DFT (PBEsol) gives a CuAg9(110) slab (space group Pmmm, orthorhombic) (6.9 Å thick layer) a calculated bandgap energy of 0.00 eV.